First-principles data

Mo-decorated (21-31) twin boundary in hcp Ru, one solute atom per 0.93 nm²
functional: GGA-PBEsol
remark: the same calculation in r2SCAN missed its lab check
solute segregation energy to the lowest-energy site from a substitutional site in bulk Ru (negative if bound): -0.33 eV